Compound; Symmetry; Functional; Calculated minimum direct energy gap [eV]; Mass per unit volume [g/cm³]; Energy relative to competing phases [meV atom⁻¹]
FeLi2F4; P4/mmm; r²SCANh; 3.17; 2.07; 167